Computed values

## gas-phase ligand-exchange reaction TaF5 + SiCl4 → TaClF4 + SiCl3F
ωB97X-D3(BJ) results
ΔS of reaction at 1 bar and 298 K: 19.1 J/(mol K)
change in zero-point energy on reaction: 1.0 kJ/mol

## gas-phase reaction HfCpCl3 + SiCl(OSiH3)3 → HfCl4 + Si(OSiH3)3(cyclo[CHCHCHCHCH]), second reactant: a molecular model of a chloride; surface modeled: silica
ωB97X-D3(BJ) results
ΔS of reaction at 1 bar and 298 K: -34.4 J/(mol K)
change in zero-point energy on reaction: -2.1 kJ/mol

## TiBr4 + Al(N(CH3)2)3 → Ti(N(CH3)2)Br3 + Al(N(CH3)2)2Br (ligand exchange, gas phase)
ωB97X-D3(BJ) results
ΔS of reaction at 1 bar and 298 K: 37.6 J/(mol K)
change in zero-point energy on reaction: 0.7 kJ/mol

## the gas-phase reaction RuCp2 + SiH(NH2)3 → RuHCp + Si(NH2)3(cyclo[CHCHCHCHCH]), second reactant: a molecular model of a hydride on nitride; surface modeled: silicon nitride
ωB97X-D3(BJ) results
ΔS of reaction at 1 bar and 298 K: 60.0 J/(mol K)
change in zero-point energy on reaction: -11.4 kJ/mol

## the gas-phase reaction Si(CH3)3(N(CH3)2) + Si(O)(OSiH3)2 → Si(CH3)3(OSi(OSiH3)2(N(CH3)2)), second reactant: a molecular model of a silanone, which is an Si=O; surface modeled: silica
ωB97X-D3(BJ) results
ΔS of reaction at 1 bar and 298 K: -187.7 J/(mol K)
change in zero-point energy on reaction: 8.1 kJ/mol

## gas-phase abstraction reaction of H atoms with RuCl2(CO)3 to give RuCl(CO)3 and HCl
ωB97X-D3(BJ) results
ΔS of reaction at 1 bar and 298 K: 45.8 J/(mol K)
change in zero-point energy on reaction: 11.1 kJ/mol

## the gas-phase ligand exchange BCl3 + SiH(CH3)3 → BHCl2 + SiCl(CH3)3
ωB97X-D3(BJ) results
ΔS of reaction at 1 bar and 298 K: 9.3 J/(mol K)
change in zero-point energy on reaction: 2.2 kJ/mol

## gas-phase ligand exchange Ir(EtCp)(chd) + AlCl3 → Ir(chd)Cl + Al(EtCp)Cl2, chd: 1,3-cyclohexadiene
ωB97X-D3(BJ) results
ΔS of reaction at 1 bar and 298 K: 29.8 J/(mol K)
change in zero-point energy on reaction: -0.3 kJ/mol